Simulation summary

Within G0W0 with spin-orbit coupling, ZnInSbTe (space group R3m) is found to have a computed band gap of 0.87 eV. Al1 In1 N2 (space group P-4m2) was studied in DD-r2SCANH with spin-orbit coupling, where its computed band gap equals 2.68 eV. As measured, Al0.5In0.5N (alloy, wurtzite, P63mc) has an optical gap of 2.56 eV (film, sputtered on sapphire, degenerate n-type 10^20-10^21 cm-3, Burstein-Moss shifted). Ta2B2N (space group P-6m2) was studied in DFT-PBEsol, where its computed band gap equals 0.00 eV. Ga4SiS4 (space group I-4) was studied in DFT-HSE06, where its computed band gap equals 3.02 eV. As2 In1 K2 Rb1 (space group Pbcm) was studied in DFT-HSE06, where its computed band gap equals 1.26 eV. Within DFT-HSE06, La2GaSbO7 (space group Imma) is found to have a computed band gap of 3.94 eV. Within DFT-HSE06, In1 Mg1 Ni1 Sc1 (space group F-43m) is found to have a computed band gap of 0.00 eV. Within DFT-HSE06, B2 O6 Rh1 Sc1 (space group R-3) is found to have a computed band gap of 3.66 eV. Within DFT-HSE06, Cu1 I1 S2 Zn2 (space group P3m1) is found to have a computed band gap of 2.05 eV. N1 O1 Ta1 (space group P2<sub>1</sub>/c) was studied in DFT-r2SCAN, where its computed band gap equals 1.59 eV. Measurements on N1 O1 Ta1 (β) find a band gap of 2.4 eV. Pt4Ge3As2Te3 (space group R3) was studied in r2SCAN+rVV10, where its computed band gap equals 0.00 eV. Within DD-RSH-CAM with spin-orbit coupling, Au1 Cs1 Te2 Zn1 (space group Cmme) is found to have a computed band gap of 2.59 eV. Within DFT-r2SCAN, Mo<sub>2</sub>O<sub>6</sub>·H<sub>2</sub>O (space group Cm) is found to have a computed band gap of 2.11 eV. Within DFT-HSE06, O12 Sn5 Ti1 (space group Pc) is found to have a computed band gap of 3.07 eV. Within DFT-HSE06, K2Ba3Ta2W2O15 (space group P-3m1) is found to have a computed band gap of 4.17 eV. Na4 O1 Pd2 (space group P4/nmm) was studied in DFT-r2SCAN, where its computed band gap equals 0.00 eV. Cu3 K1 P2 Rb2 (space group R-3m) was studied in DFT-HSE06, where its computed band gap equals 2.12 eV. Within DFT-HSE06, Ga3 O7 V1 (space group R3m) is found to have a computed band gap of 5.00 eV. F1 Po1 Tb1 (space group P2<sub>1</sub>3) was studied in DD-r2SCANH (remark: 4f levels left out), where its computed band gap equals 3.18 eV. O4 W1 Zr1 (space group I4<sub>1</sub>/amd) was studied in r2SCAN+U, where its computed band gap equals 2.74 eV. Hg1 O4 Si1 Zn1 (space group I-4) was studied in DFT-r2SCAN, where its computed band gap equals 1.59 eV. Within G0W0 with spin-orbit coupling, GeTeO5 (space group P-1) is found to have a computed band gap of 4.70 eV. Within DFT-HSE06, B10 Be1 C4 (space group C2) is found to have a computed band gap of 2.12 eV. Ca1 K1 O4 V1 (space group P-1) was studied in DFT-HSE06, where its computed band gap equals 5.69 eV. Within DD-r2SCANH with spin-orbit coupling, BeAlAsTe (space group Pmm2) is found to have a computed band gap of 1.85 eV. Cr1 F1 K1 O4 Zn1 (space group C2/c) was studied in DFT-HSE06, where its computed band gap equals 3.84 eV. Al2 As3 Tl1 (space group Cmc2<sub>1</sub>) was studied in DFT-HSE06, where its computed band gap equals 1.46 eV. Within DFT-r2SCAN, TlSe-type InGaTe<sub>2</sub> is found to have a computed band gap of 0.05 eV. BaZnCl2F2 (space group Cmc21) was studied in TASK, where its computed band gap equals 6.24 eV. K4 Li1 Na3 Si8 (space group P2<sub>1</sub>/c) was studied in DFT-HSE06, where its computed band gap equals 1.91 eV. Within DFT-HSE06, In4 S1 Se2 (space group Pnnm) is found to have a computed band gap of 0.63 eV. Within DFT-HSE06, RbGaSb4 (space group Pnma) is found to have a computed band gap of 0.87 eV.